Simulation summary

When Sb on the Te site (site 1 of 3) in ordered CdSe0.125Te0.875 (space group Fmm2) (Sb doping level: 14.3%) is calculated with r2SCAN meta-GGA, the a-axis lattice constant is 9.113 Å, the lattice constant b is 18.48 Å, the length of lattice vector c is 13.02 Å, the average distance from the dopant site to its 4 nearest neighbors is 2.775 Å and the volume change per atom is -0.377 %.